compound, space group, case, functional, remark, result
Ca3GaO, Pm-3m, "substitutional Hg impurity at the Ga site, substitution level 1/7", DFT-HSE06, -, density of states within about 0.4 eV of the Fermi level 0.414 states/eV per atom
ScBi2SbSe6, Cm, -, rVV10, without LO-TO splitting, highest zone-center phonon frequency 221 cm⁻¹
MgZn2Se3, I-4m2, "neutral vacant Se site (next to 4 Zn), 30-atom supercell, referenced to the pure elements", DFT-HSE06, doubtful: it includes the strain energy of another functional's geometry, formation energy 3.89 eV
Ta4W3, R-3m, "Zr substituting for Ta (next to 4 Ta and 4 W), 1 in 16", DFT-r2SCAN, -, density of states within about 0.4 eV of the Fermi level 0.839 states/eV per atom
Sn2Pt3S3Se7, P3m1, "substitutional In impurity at the Sn site (next to 6 Se), substitution level 1/6", rVV10, -, density of states within about 0.4 eV of the Fermi level 0.215 states/eV per atom
TiCu2Al, Fm-3m, "Zn substituting for Ti, 1 in 8", DFT-HSE06, -, density of states within about 0.4 eV of the Fermi level 0.299 states/eV per atom
Tl2SnTe5, Fmmm, "substitutional Bi impurity at the Te site (4-fold site), substitution level 1/20", MACE-MPA-0 (machine-learned potential), doubtful, substitution energy -0.08 eV
BaSrTe2, R3m, "(11-20) surface, 7.0 Å film", HISS, -, calculated band gap 2.57 eV
Sc2VAlO6, R3, "Ge substituting for Al, 1 in 4", optPBE-vdW, -, net spin moment of the cell 9.001 μB; largest spin moment on one atom 2.003 μB
Ag2CuAlSe4, I-4, "neutral O interstitial, 32-atom cell, from the pure elements", DFT (LDA), doubtful: it includes the strain energy of another functional's geometry, formation energy -1.37 eV
InAu2Sb, Cm, -, MVS, -, calculated band gap 0.00 eV
Ru2CuO6, P42/mnm, -, DFT-PBEsol, without LO-TO splitting, highest zone-center phonon frequency 744 cm⁻¹
FeCoPd2As2, P-4m2, -, AM05, -, density of states within about 0.4 eV of the Fermi level 0.923 states/eV per atom; spin polarisation near the Fermi level -37.89 %; largest spin moment on one atom 0.877 μB
SiBi4Te7, P-3m1, -, r²SCAN+rVV10, -, lattice constant a 4.334 Å; lattice constant c 24.41 Å
Sc3Ru2In3, P-62m, "substitutional Cd impurity at the In site, substitution level 1/9", DFT-r2SCAN, -, lattice constant a 7.423 Å; lattice constant c 3.290 Å; mean distance from the doped site to its 12 nearest neighbours 3.109 Å; change in volume per atom -0.165 %
Cs2Ga2AsPO, Cm, -, DFT-r2SCAN, -, bulk modulus 32 GPa